{"compound": "CoSc7I12 (cobalt scandium iodide)", "space_group": "R-3", "method": "r2SCAN", "density [g/cm³]": 4.66, "energy above competing phases [meV/atom]": -20, "cohesive energy [eV/atom]": 3.66}
{"compound": "RbPbBO3", "space_group": "P3", "method": "r2SCAN", "formation energy [eV per atom]": -1.9}
{"compound": "BaZnSb2 (barium zinc antimonide)", "space_group": "P2_1/m", "method": "PBEsol", "magnetic moment [μB per atom]": 0.0}
{"compound": "(PCl3)(PI3)", "space_group": "P31m", "method": "rev-vdW-DF2", "density [g/cm³]": 3.00}
{"compound": "CsCu4S3", "space_group": "P4/mmm", "method": "r2SCAN+rVV10", "formation energy [eV per atom]": -0.5}
{"compound": "CuZnSn3P5 (copper zinc tin phosphide)", "space_group": "P2_1", "method": "r2SCAN+rVV10", "volume [Å³ per atom]": 22}
{"compound": "Zr3Fe8In", "space_group": "P-4m2", "method": "r2SCAN", "formation energy [eV per atom]": -0.2}
{"compound": "La3YSnSe3 (lanthanum yttrium tin selenide)", "space_group": "Pm-3m", "method": "r2SCAN+rVV10", "volume [Å³ per atom]": 29}
{"compound": "Mg3NbON3", "space_group": "Pm-3m", "method": "r2SCAN+rVV10", "magnetic moment [μB per atom]": 0.0}
{"compound": "Tl2GeAs2", "space_group": "Ibam", "method": "r2SCAN+rVV10", "density [g/cm³]": 7.65, "energy above competing phases [meV/atom]": 77, "cohesive energy [eV/atom]": 2.94, "states at Fermi level [per eV per atom]": 0.22}
{"compound": "NaAs3Te2", "space_group": "P-3m1", "method": "r2SCAN", "volume [Å³ per atom]": 25}
{"compound": "PbTeI6", "space_group": "P312", "method": "HSE06", "calculated least direct gap [eV]": 1.91}
{"compound": "CdGeP2S6", "space_group": "Pc", "method": "r2SCAN+rVV10", "density [g/cm³]": 3.46, "energy above competing phases [meV/atom]": 65, "cohesive energy [eV/atom]": 3.46}
{"compound": "intermetallic Au3Pb2Bi", "space_group": "P3m1", "method": "r2SCAN", "formation energy [eV per atom]": 0.0}
{"compound": "Rb2MgTe2 (rubidium magnesium telluride)", "space_group": "Ibam", "method": "r2SCAN+rVV10", "density [g/cm³]": 3.73, "energy above competing phases [meV/atom]": -32, "cohesive energy [eV/atom]": 2.94}
{"compound": "ZnAsP", "space_group": "I212121", "method": "HSE06", "magnetic moment [μB per atom]": 0.0}
{"compound": "NaSbS2", "space_group": "P4_122", "method": "a calculation of effective masses (r2SCAN on HSE06's structure, without spin-orbit coupling)", "hole mass in the lightest direction [mₑ]": 0.70, "hole mass in the heaviest direction [mₑ]": 1.06, "holes' distance to the next band at their edge [eV]": 0.01, "electrons' least distance to the next band, among the states near their edge [eV]": 0.48, "holes' least distance to the next band, among the states near their edge [eV]": 0.00, "mean mass of the heavier carrier in r2SCAN [mₑ]": 0.79}
{"compound": "LaCuGe2 (lanthanum copper germanide)", "space_group": "Cmcm", "method": "r2SCAN", "formation energy [eV per atom]": -0.7}
{"compound": "Na2MgSnS4 (sodium magnesium tin sulfide)", "space_group": "I-42m", "method": "r2SCAN", "electronic permittivity": 3.72, "lowest optical vibration at Γ [cm⁻¹]": 82, "highest vibration at Γ, with the longitudinal shift [cm⁻¹]": 391}
{"compound": "K4Au7Ge2", "space_group": "R-3m", "method": "r2SCAN", "formation energy [eV per atom]": -0.4}
{"compound": "HfWB2 (hafnium tungsten boride)", "space_group": "Amm2", "system": "wavelength: 633, thickness: 10", "method": "PBEsol", "yellowness b*": 9, "chroma C*": 9, "share of sunlight that a flat surface absorbs [%]": 43, "transmittance of daylight through a film 10 nm thick [%]": 22, "width of the hyperbolic range of photon energy [eV]": 0.00, "contrast of the reflectance between polarisations at 633 nm [points]": 10}
{"compound": "defect chalcopyrite ZnGa2Te4", "method": "r2SCAN with spin-orbit coupling", "share of the conduction edge's spins on one axis in r2SCAN [%]": 78, "spin splitting at the conduction edge in r2SCAN [meV]": 17, "spin splitting at the valence edge in r2SCAN [meV]": 0.000, "split-off energy of the valence edge in r2SCAN [eV]": 0.845, "linear coefficient of the conduction edge's spin splitting in r2SCAN [eV Å]": 0.65}
{"compound": "SiCH2Br2", "space_group": "C2/m", "method": "r2SCAN+rVV10", "formation energy [eV per atom]": -0.5}
{"compound": "24R-SiC", "space_group": "R3m", "method": "at 0 K, r2SCAN", "largest clamped Pockels coefficient r [pm/V]": 0.35, "largest clamped n³r over the permittivity along the field [pm/V]": 0.60, "clamped n³r in the best direction [pm/V]": 6.1}